Calculated properties

formula & symmetry & system & functional & remark & highest-frequency Γ mode without LO–TO splitting [1/cm] \\
\hline
Ga5N3As2 & R3m & -1% biaxial strain in the (10-10) plane & DFT (PBEsol) & without LO-TO splitting & 637 \\